First-principles data

According to PET-OMat-S (machine-learned potential), orthorhombic HfTi2Pt4Sb4 (Ama2) has a bulk modulus of 114 GPa.
According to r2SCAN, cubic Ca3CdO (Pm-3m) has a bulk modulus of 50 GPa.
At the PET-OMat-S (machine-learned potential) level, WCu6Ti5 (Cmmm) shows a bulk modulus of 135 GPa.
At the LDA level, rhombohedral Rb4PtAs2 (R-3m) shows a bulk modulus of 22 GPa.
According to SevenNet-l3i5 (machine-learned potential), tetragonal Tl4O5Te (I4/m) has a bulk modulus of 16 GPa.
At the MACE-MPA-0 (machine-learned potential) level, trigonal SrTlO6Br (P312) (on the lattice of SrTlO6I) shows a bulk modulus of 61 GPa.
According to SevenNet-l3i5 (machine-learned potential), monoclinic Zn2MgWO6 (P21/c) has a bulk modulus of 140 GPa.
At the PBEsol level, hexagonal Sc3AuGa3Ge2 (P-62m) (on the lattice of Sc3NiGa3Ge2) shows a bulk modulus of 130 GPa.
According to SevenNet-0 (machine-learned potential), Fe7Pd (I4/mmm) has a bulk modulus of 163 GPa.
According to r2SCAN, trigonal In3AlNAs3 (P3m1) has a bulk modulus of 71 GPa.
According to HSE06, cubic CuIn4 (Im-3m) has a bulk modulus of 43 GPa.
According to r2SCAN, W2IrPtNi2 (P4mm) (on the lattice of W2CoPtNi2) has a bulk modulus of 343 GPa.